Calculated properties

At the r2SCAN level, the recoil ejection of F from the surface of rearranged form of fluorinated rutile TiO2(110), with terminal F and bridging F (T = 0 K, cell area A = 1.15 nm², outward recoil ⊥ surface, outermost F bound to 1 surface Ti) (remark: on a coarse k-mesh that may miss the band edges) shows a theoretical slab band gap before the recoil of 2.22 eV.
According to r2SCAN, the recoil ejection of N from the surface of β-Si₃N₄(0001) functionalized with 6.0 Cl/nm² and 6.0 NH/nm² (outward normal impulse on the nitrogen atom, bound to the surface via 3 silicon neighbors and recessed 1.73 Å from the highest atom, 1.50 nm² simulation cell at 0 K) (remark: on a coarse k-mesh that may miss the band edges) has a theoretical slab band gap before the recoil of 4.94 eV.